Calculated properties

- TiSiC2 in R3m, #160, (11-20) surface, 9.6 Å thick: MACE-MPA-0 (machine-learned potential) E_surf 1.87 J m⁻²
- beta-silicon nitride in P6_3/m, #176, (0001) surface, 7.3 Å thick: DFT-PBE (remark: doubtful: it includes the strain energy of another functional's geometry) E_surf 2.72 J m⁻² [experiment: Si3N4 (phase not stated): mean surface energy 1.8 J/m² (clean powder)]
- B31 nickel monosilicide, (001) surface, 8.3 Å thick: AM05 (remark: doubtful: it includes the strain energy of another functional's geometry) E_surf 2.28 J m⁻²
- HfZrTiN3 in Imm2, (010) surface, 4.5 Å film: MACE-MPA-0 (machine-learned potential) E_surf 1.36 J m⁻²
- monoclinic hafnia, (010) surface, 10.4 Å thick: SevenNet-0 (machine-learned potential) E_surf 2.30 J m⁻²
- ordered CdS0.5Se0.5 in Pmn2_1, #31, (100) surface, 8.3 Å thick: PET-OMAD-S (machine-learned potential) E_surf 0.33 J m⁻²
- PdAuSn8 in C222, #21, (010) surface, 17.3 Å thick: DFT-r2SCAN (remark: doubtful: it includes the strain energy of another functional's geometry) E_surf 0.43 J m⁻²
- TiSb2 in I4/mcm, (101) surface, 6.6 Å film: DFT-PBE E_surf 0.88 J m⁻²